Compound  Case  Method  Remark  Diameter of the widest opening once the most weakly held molecule is removed [Å]  Fraction of the surface covered by the molecules' van der Waals spheres  Diameter of the widest opening [Å]  Mean height of the molecules' top atoms above the surface [Å]
bare TiN(100) slab  full inhibitor layer of thiophene (bound by thiophene → C4H3S* + ½ H2), 1.78 nm² cell, 3.9 molecules per nm²  r²SCAN+rVV10  its electronic state is in doubt; this layer may not form  3.9  0.89  2.0  5.1
clean Cu(111)  full inhibitor layer of N,N-dimethylaniline (bound by PhNMe2 → C8H10N* + ½ H2), 1.48 nm² cell, 2.0 molecules per nm²  r²SCAN+rVV10  the full layer is unfavourable at 200 °C and 100 Pa; this layer may not form  6.4  0.94  1.3  4.5
clean W(110)  full inhibitor layer of imidazole (bound by imidazole → C3H3N2* + ½ H2), 1.48 nm² cell, 6.1 molecules per nm²  r²SCAN+rVV10  -  2.7  0.98  0.6  5.1
clean Mo(110)  full inhibitor layer of benzotriazole (bound by benzotriazole → C6H5N3*), 1.54 nm² cell, 2.0 molecules per nm²  r²SCAN+rVV10  sensitive to the site  7.2  0.85  1.9  2.8
amorphous SiO2 with 4.1×10¹⁴ OH/cm²  full inhibitor layer of phenylphosphonic acid (bound by PhPO3H2 + OH* → PC6H6O3* + H2O), 1.45 nm² cell, 3.4 molecules per nm²  r²SCAN+rVV10  one patch of a glass that a learned potential made; the slab has a lower form  2.3  0.96  1.3  4.3
amorphous Al2O3 with 7.2×10¹⁴ OH/cm²  full inhibitor layer of acetic acid (bound by AcOH + OH* → C2H3O2* + H2O), 1.11 nm² cell, 5.4 molecules per nm²  r²SCAN+rVV10  one patch of a glass that a learned potential made; the full layer is unfavourable at 200 °C and 100 Pa; the slab has a lower form  3.0  0.86  1.9  2.7
clean Ru(0001)  full inhibitor layer of 1,2-ethanedithiol (bound by ethanedithiol → C2H5S2* + ½ H2), 1.57 nm² cell, 3.2 molecules per nm²  r²SCAN+rVV10  -  4.2  0.84  1.9  4.2